Computed values

## Ho6WN6F6 [R-3]
DFT (r2SCAN) results
enthalpy of formation: -2.71 eV/atom

## orthorhombic Be2NiO3 [#36]
DFT (r2SCAN) results
enthalpy of formation: -2.26 eV/atom

## orthorhombic ScTi3B6 [#38]
DFT (r2SCAN) results
enthalpy of formation: -0.94 eV/atom

## monoclinic RuIr4Te6Se4 [#12]
r2SCAN+rVV10 results
enthalpy of formation: -0.36 eV/atom